Computed values

The step along [1-11] on the (110) surface of nickel monoaluminide (NiAl) (space group Pm-3m) (obtained from the unreconstructed stepped (5 4 -1) surface with single-layer steps and 10.5 Å terraces) was studied in LDA on rescaled PBEsol geometries (remark: such dipoles came out smaller than the few measured ones), where its step-induced dipole moment μ per edge repeat (μ > 0 lowers the work function) equals 0.180 D.